Simulation summary

## Pt₂Ga₂Al (space group P3̄m1), (101̄0) surface, 11.0 Å thick film
r2SCAN+SOC results
remark: doubtful: it includes the strain energy of another functional's geometry
surface energy: 1.63 J/m2

## CdZn2S2Se (space group P63mc), (10-10) surface, 3.4 Å film
HSE06 results
surface energy: 0.25 J/m2

## Y₂PdGe (space group Amm2), (1 1 0) surface, 11.5 Å thick film
r²SCAN results
surface energy: 1.11 J/m2

## Mg₄Au₃Ga (space group P4/mmm), (1 1 0) surface, 4.6 Å thick film
r2SCAN+SOC results
remark: doubtful: it includes the strain energy of another functional's geometry
surface energy: 0.85 J/m2